## monoclinic InAl2GaAs2Bi2 in Cm
PBEsol results
K0: 51 GPa

## tetragonal Au2WS4 in I-42m
rev-vdW-DF2 results
K0: 31 GPa

## cubic AlLiF6 in Fm-3m
SevenNet-l3i5 (machine-learned potential) results
K0: 39 GPa

## rhombohedral CdBe2S2Se in R3m
PET-OMAD-S (machine-learned potential) results
K0: 69 GPa

## Y2CoAgO6 in R-3
PET-OMat-S (machine-learned potential) results
K0: 100 GPa

## orthorhombic NiAu2 in Cmmm, Cmmm configuration
EAM (force field) results
remark: doubtful: it relaxed to a cell whose proportions differ from the given one's by over 8%
K0: 157 GPa

## ZrSiC2 in P63mc
PET-OMAD-S (machine-learned potential) results
K0: 158 GPa

## orthorhombic YNiAlGa in Cmc2_1
HSE06 results
K0: 97 GPa